Crystal & Space group & Case & Theory & Remark & Substitutional energy [eV] \\
\hline
ZnS & P3m1 & selenium substitutional on zinc (site 1 of 8), substitution level 1/24 & r2SCAN+rVV10 & doubtful: it includes the strain energy of another functional's geometry & 4.04 \\
YAlN2 & P-4m2 & Cd substituting for Al, 1 in 8 & r²SCAN & - & 3.38 \\
RbKAlF$_5$ & Pmmm & strontium substitutional on potassium, substitution level 1/4 & HSE06 & doubtful: it includes the strain energy of another functional's geometry & 1.11 \\
In$_4$AlP$_4$Sb & I$\bar{4}$m2 & selenium substitutional on phosphorus (next to 4 In), substitution level 1/12 & HSE06 & doubtful: it includes the strain energy of another functional's geometry & 0.45 \\
ordered InP$_{0.5}$As$_{0.5}$ & Cm & silicon substitutional on indium (site 1 of 8), substitution level 1/16 & BLYP & doubtful: it includes the strain energy of another functional's geometry & 1.03 \\
YbAu$_4$ & C2/m & lithium substitutional on gold, substitution level 1/24 & r²SCAN & - & -0.51 \\
CuHg$_2$GaTe$_4$ & I$\bar{4}$ & magnesium substitutional on copper, substitution level 1/5 & r²SCAN & doubtful & -1.12 \\
Hf2ZrTiO8 & P-42m & V substituting for Ti, 1 in 4 & r²SCAN & - & 2.37 \\
La$_2$Pd$_3$AuSb$_4$ & C222 & lead substitutional on antimony (site 2 of 3), substitution level 1/12 & vdW-DF-cx & doubtful: it includes the strain energy of another functional's geometry & 0.50 \\
YCu2Al3 & P6/mmm & Zn substituting for Al, 1 in 18 & HSE06 & - & -0.02 \\
CdZn$_7$S$_6$Se$_2$ & P1 & arsenic substitutional on selenium (next to 4 Zn), substitution level 1/4 & r2SCAN+SOC & doubtful: it includes the strain energy of another functional's geometry & 2.23 \\
AgSnBi & F-43m & Mg substituting for Ag, 1 in 8 & TM & doubtful: it includes the strain energy of another functional's geometry & -0.30 \\
Ni$_2$In$_3$ & P$\bar{3}$m1 & copper substitutional on indium (11-fold site), substitution level 1/18 & PBEsol & doubtful & 0.68 \\
Pb3O4 & Pbam & Ni substituting for Pb (site 1 of 2), 1 in 12 & PBEsol & - & 1.45 \\
YbCu2 & P63/mmc & Pd substituting for Cu (site 1 of 2), 1 in 24 & LDA & doubtful: it includes the strain energy of another functional's geometry & -1.20 \\
CdI2-type HfSe$_2$ & - & lead substitutional on hafnium, substitution level 1/9 & LDA & doubtful: it includes the strain energy of another functional's geometry & 4.20 \\
wurtzite MgTe & P63mc & Rh substituting for Mg, 1 in 18 & r²SCAN & - & 3.31 \\
1T-PdSe$_2$ & P$\bar{3}$m1 & platinum substitutional on palladium, substitution level 1/9 & r²SCAN & doubtful: it includes the strain energy of another functional's geometry & -0.39 \\
TiSi$_2$C$_3$ & Imm2 & gallium substitutional on silicon, substitution level 1/10 & MS0 & doubtful: the cell isn't fully relaxed & 2.53 \\
NiAl$_2$O$_4$ & Fd$\bar{3}$m & germanium substitutional on aluminum, substitution level 1/16 & r2SCAN+rVV10 & doubtful: it includes the strain energy of another functional's geometry & 1.34 \\
MnIn$_2$GeO$_6$ & R3 & gallium substitutional on manganese, substitution level 1/4 & r²SCAN & - & 1.28 \\
AgAl$_3$As$_2$Te$_2$ & P$\bar{4}$m2 & zinc substitutional on silver, substitution level 1/4 & r²SCAN & - & 0.72 \\
Y$_8$Ge$_5$Te & I$\bar{4}$ & lead substitutional on germanium (site 1 of 2), substitution level 1/10 & TM & doubtful: it includes the strain energy of another functional's geometry & 1.04 \\
AuCoS$_2$ & P6$_3$/mmc & lead substitutional on cobalt, substitution level 1/8 & PET-OMat-S+D3(BJ) (machine-learned potential) & - & 2.85 \\